Computed values

Within hybrid DFT (HSE06), orthorhombic SrGeO2 [Pmmn] is found to have a calculated band gap of 2.9 eV.
Within DFT-LDA, rhombohedral MgZrF6 (magnesium hexafluorozirconate) [R-3] is found to have a calculated band gap of 6.9 eV.
hexagonal Zr3Ti3Sn2Si [P-62m] was studied in hybrid DFT (HSE06), where its calculated band gap equals 0.0 eV.
Within hybrid DFT (HSE06), Rb2CaMgSb2 [P-4m2] is found to have a calculated band gap of 1.8 eV.